Calculated properties

crystal & space group & method & remark & highest zone-center phonon [cm-1] \\
\hline
orthorhombic BaMgAg & Pnma & MACE-MPA-0 (machine-learned potential) & without LO-TO splitting & 166 \\
Ti2Rh3 & I4/mmm & PBEsol & without LO-TO splitting & 290 \\
cubic Cs$_2$TlMnCl$_6$ & Fm-3m & SevenNet-l3i5 (machine-learned potential) & without LO-TO splitting & 262 \\
monoclinic Pd$_2$Au$_6$Al & C2/m & PET-OMat-S (machine-learned potential) & without LO-TO splitting & 314 \\
RhCu2In & I-4m2 & PBEsol & without LO-TO splitting & 226 \\
monoclinic MgCuInTe$_3$ & Cm & PET-OMat-S (machine-learned potential) & without LO-TO splitting & 248 \\
monoclinic Sc$_2$MnFeCGe$_2$ & Cm & PET-OMat-S (machine-learned potential) & without LO-TO splitting & 849 \\
orthorhombic La$_4$RuIr & Cmmm & MACE-MPA-0 (machine-learned potential) & without LO-TO splitting & 160 \\
trigonal TaCo$_2$NiSi$_5$ & P3m1 & PBEsol & without LO-TO splitting & 392 \\
trigonal Pd$_2$CuIn & P3m1 & PET-MAD-S 1.6 (machine-learned potential) & without LO-TO splitting & 226 \\
Cd5SSe4 & I-4 & Stillinger-Weber (force field) & without LO-TO splitting & 346 \\
tetragonal Y$_4$PtIn$_3$ & P4/mmm & PET-OMAD-S (machine-learned potential) & without LO-TO splitting & 171 \\
tetragonal V$_3$Au$_2$ & I4/mmm & PET-MAD-S 1.6 (machine-learned potential) & without LO-TO splitting & 319 \\
orthorhombic Ag$_2$SbS$_3$ & Imm2 & PBEsol & without LO-TO splitting & 328 \\
tetragonal MnNbO$_4$ & I-4m2 & PET-OMat-S (machine-learned potential) & doubtful: it relaxed to a cell whose proportions differ from the given one's by over 8%; without LO-TO splitting & 587 \\
SrAg2GaSi & I4mm & PBEsol & without LO-TO splitting & 300 \\
La2PdCuGe2 & P-6m2 & PET-OMat-S (machine-learned potential) & without LO-TO splitting & 211 \\
hexagonal La$_2$LuScO$_6$ & P-6m2 & SevenNet-0 (machine-learned potential) & without LO-TO splitting & 656 \\
orthorhombic In$_2$SnO$_5$ & Cmcm & PBEsol & without LO-TO splitting & 733 \\
tetragonal TaV$_5$W$_4$ & P4/mmm & PBEsol & without LO-TO splitting & 320 \\
rhombohedral ZrPd$_4$Al$_3$ & R-3m & PET-OMat-S (machine-learned potential) & without LO-TO splitting & 328 \\
Cs2TaBr6 & P-3m1 & PBEsol & without LO-TO splitting & 207 \\
orthorhombic La$_2$RuFeSi$_4$ & Amm2 & MACE-MPA-0 (machine-learned potential) & without LO-TO splitting & 378 \\
rhombohedral Co$_2$NiAl$_4$ & R3m & EAM (force field) & without LO-TO splitting & 386 \\
tetragonal Ti$_5$MoCu$_2$ & I4/mmm & PET-MAD-S 1.6 (machine-learned potential) & without LO-TO splitting & 273 \\
orthorhombic Ti$_2$MoAl$_3$ & Cmmm & PET-OMat-S (machine-learned potential) & without LO-TO splitting & 329 \\
ZrTiGe & P-62m & PET-MAD-S 1.6 (machine-learned potential) & without LO-TO splitting & 286 \\
tetragonal FeCo$_4$Al$_5$ & P4/mmm & EAM (force field) & without LO-TO splitting & 303 \\
rhombohedral Sc$_4$PtCu$_2$Al & R-3m & PET-MAD-S 1.6 (machine-learned potential) & without LO-TO splitting & 299 \\
tetragonal MgRu$_2$Ge$_2$ & I4/mmm & PET-OMAD-S (machine-learned potential) & without LO-TO splitting & 293 \\
orthorhombic Y$_2$RhNiAl & Imm2 & PET-OMat-S (machine-learned potential) & without LO-TO splitting & 307 \\
MgAg8In2 & C2/m & PET-OMat-S (machine-learned potential) & without LO-TO splitting & 206 \\